First-principles data

Within DFT-HSE06, Ga2BaGe2O8 (#14) is found to have a calculated band gap of 5.32 eV.